Calculated properties

AlNaTe2 in I4/mcm (-1.5% equibiaxial strain in (001)) was studied in HSE06@PBE, where its theoretical minimum direct energy gap equals 1.892 eV.